Simulation summary

Q: What does r2SCAN+rVV10//rev-vdW-DF2 give for the reaction SiHCl3* → SiHCl2* + Cl* on Si-terminated NiSi2(111) precovered with 8.7 Cl per nm² (periodic surface cell of 1.15 square nanometres) (remark: the same calculation in rev-vdW-DF2 missed its lab check on clean surfaces' barriers; the surface itself rearranges; the barrier may be too high, as the path starts above the reactants' lowest state; the layer rearranges into a higher form than its reference, and a lower one may exist)?
A: The activation barrier from the adsorbed reactant is 3.18 eV.